Calculated properties

Formula, Case, Theory, Remark, Result
gaseous HfClBr, name: bromochlorohafnium, G0W0@ωB97X-D3(BJ)//ωB97X-D3(BJ), not checked against measurements; spin-contaminated, "ionisation energy of occupied level 7, counted from the highest, degenerate levels grouped 24.7 eV"
gaseous GeCl(OH)3, name: chlorotrihydroxygermane, G0W0@ωB97X-D3(BJ)//ωB97X-D3(BJ), -, "ionisation energy of occupied level 7, counted from the highest, degenerate levels grouped 17.7 eV; ionisation energy of occupied level 8, counted from the highest, degenerate levels grouped 20.0 eV"
gaseous MoCp(NH2)2, name: diamido(cyclopentadienyl)molybdenum, G0W0@ωB97X-D3(BJ)//ωB97X-D3(BJ), not checked against measurements; a ground state's spin is unsure, "ionisation energy of occupied level 7, counted from the highest, degenerate levels grouped 9.1 eV; ionisation energy of occupied level 8, counted from the highest, degenerate levels grouped 9.4 eV; ionisation energy of occupied level 9, counted from the highest, degenerate levels grouped 9.6 eV; ionisation energy of occupied level 10, counted from the highest, degenerate levels grouped 9.7 eV; ionisation energy of occupied level 11, counted from the highest, degenerate levels grouped 10.1 eV; ionisation energy of occupied level 12, counted from the highest, degenerate levels grouped 11.8 eV"
gaseous Ru(CO)2(NH3), name: amminedicarbonylruthenium, G0W0@ωB97X-D3(BJ)//ωB97X-D3(BJ), not checked against measurements, "ionisation energy of occupied level 7, counted from the highest, degenerate levels grouped 14.5 eV; ionisation energy of occupied level 8, counted from the highest, degenerate levels grouped 14.9 eV; ionisation energy of occupied level 9, counted from the highest, degenerate levels grouped 17.6 eV; ionisation energy of occupied level 10, counted from the highest, degenerate levels grouped 18.2 eV; ionisation energy of occupied level 11, counted from the highest, degenerate levels grouped 18.4 eV; ionisation energy of occupied level 12, counted from the highest, degenerate levels grouped 29.6 eV"
gaseous P(tBu), name: (tert-butyl)phosphorus, G0W0@ωB97X-D3(BJ)//ωB97X-D3(BJ), not checked against measurements, "ionisation energy of occupied level 7, counted from the highest, degenerate levels grouped 14.3 eV; ionisation energy of occupied level 8, counted from the highest, degenerate levels grouped 15.1 eV; ionisation energy of occupied level 9, counted from the highest, degenerate levels grouped 15.4 eV; ionisation energy of occupied level 10, counted from the highest, degenerate levels grouped 16.8 eV; ionisation energy of occupied level 11, counted from the highest, degenerate levels grouped 17.4 eV; ionisation energy of occupied level 12, counted from the highest, degenerate levels grouped 19.3 eV"
gaseous Fe(O2CH)2, name: bis(formato)iron, G0W0@ωB97X-D3(BJ)//ωB97X-D3(BJ), not checked against measurements, "ionisation energy of occupied level 7, counted from the highest, degenerate levels grouped 12.9 eV; ionisation energy of occupied level 8, counted from the highest, degenerate levels grouped 13.1 eV; ionisation energy of occupied level 9, counted from the highest, degenerate levels grouped 13.1 eV; ionisation energy of occupied level 10, counted from the highest, degenerate levels grouped 13.9 eV; ionisation energy of occupied level 11, counted from the highest, degenerate levels grouped 13.9 eV; ionisation energy of occupied level 12, counted from the highest, degenerate levels grouped 14.2 eV"
gaseous InCl(OEt), name: chloro(ethoxo)indium, G0W0@ωB97X-D3(BJ)//ωB97X-D3(BJ), not checked against measurements, "ionisation energy of occupied level 7, counted from the highest, degenerate levels grouped 12.5 eV; ionisation energy of occupied level 8, counted from the highest, degenerate levels grouped 13.0 eV; ionisation energy of occupied level 9, counted from the highest, degenerate levels grouped 13.5 eV; ionisation energy of occupied level 10, counted from the highest, degenerate levels grouped 13.8 eV; ionisation energy of occupied level 11, counted from the highest, degenerate levels grouped 14.7 eV; ionisation energy of occupied level 12, counted from the highest, degenerate levels grouped 15.6 eV"
gaseous CrS3, name: chromium trisulfide, G0W0@ωB97X-D3(BJ)//ωB97X-D3(BJ), not checked against measurements; spin-contaminated, "ionisation energy of occupied level 7, counted from the highest, degenerate levels grouped 11.2 eV; ionisation energy of occupied level 8, counted from the highest, degenerate levels grouped 11.4 eV; ionisation energy of occupied level 9, counted from the highest, degenerate levels grouped 12.0 eV; ionisation energy of occupied level 10, counted from the highest, degenerate levels grouped 12.1 eV; ionisation energy of occupied level 11, counted from the highest, degenerate levels grouped 12.2 eV; ionisation energy of occupied level 12, counted from the highest, degenerate levels grouped 12.2 eV"